Simulation summary

the second transition state in the aqueous oxidation of the Si-As bond of SiF3-AsH2 (a cluster model of arsenic-doped silicon) by H2O2, 3 further explicit waters, etchant at 1 mol/L, multistep oxidation; at this point: As-O forms, Si-As breaks, O-O breaks and H transfer by B3LYP-D4/C-PCM → distance between the central Si and the leaving As 2.495 Å, modulus of the imaginary frequency ωi 364 cm^-1